Cs₂AlH₅ [P4/mmm, tetragonal] was studied in at 0 K, the Pockels tensor, where its largest clamped Pockels coefficient r equals 0.00 pm/V, its clamped n³r over the permittivity along the field in the best direction equals 0.00 pm/V and its largest clamped n³r equals 0.00 pm/V.
KAg₂SbS₄ [I-42m, tetragonal] was studied in at 0 K, r2SCAN, where its largest clamped Pockels coefficient r equals 6.95 pm/V, its clamped n³r in the best direction equals 97.1 pm/V and its largest clamped n³r over the permittivity along the field equals 9.96 pm/V.
Within at 0 K, r2SCAN+rVV10, K₂Pb₂O₃ [I2₁3, cubic] is found to have a largest clamped Pockels coefficient r of 0.50 pm/V, a largest clamped n³r of 5.3 pm/V and a clamped n³r over the permittivity along the field in the best direction of 0.55 pm/V.
Cd6Ti6TeO20 [P1] was studied in at 0 K, r2SCAN, where its largest clamped Pockels coefficient r equals 26.12 pm/V, its clamped n³r over the permittivity along the field in the best direction equals 7.19 pm/V and its largest clamped n³r equals 317.7 pm/V.
BNH₂ [R3m, rhombohedral] was studied in at 0 K, r2SCAN, where its largest clamped Pockels coefficient r equals 3.78 pm/V, its largest clamped n³r equals 22.2 pm/V and its largest clamped n³r over the permittivity along the field equals 6.36 pm/V.
BaNbO₂N [P4mm, tetragonal] was studied in at 0 K, r2SCAN, where its largest clamped Pockels coefficient r equals 18.91 pm/V, its largest clamped n³r equals 236.4 pm/V and its clamped n³r over the permittivity along the field in the best direction equals 7.64 pm/V.
Within at 0 K, r2SCAN, BaGaH₄F [R3, rhombohedral] is found to have a largest clamped Pockels coefficient r of 1.46 pm/V, a clamped n³r in the best direction of 8.5 pm/V and a largest clamped n³r over the permittivity along the field of 0.92 pm/V.
Li₂CaSiO₄ [I-42m, tetragonal] was studied in at 0 K, r2SCAN, where its largest clamped Pockels coefficient r equals 0.69 pm/V, its clamped n³r in the best direction equals 3.3 pm/V and its largest clamped n³r over the permittivity along the field equals 0.28 pm/V.